Computed values

monoclinic ZrO<sub>2</sub>, vacancy–Si complex (V<sub>O</sub>–Si<sub>Zr</sub>), charge -1, spin 1/2, on the O site with 3 Zr at a mean 2.09 Å, about C1 symmetry, nucleus: Zr with 7 O at 2.04 to 2.29 Å, 3.41 Å from the atom with the most spin
functional: HSE
remark: the isotropic part is numerically unsure by about 3 MHz; the isotropic part lacks core polarization
⁹¹Zr Fermi contact term A<sub>iso</sub>: -9.80 MHz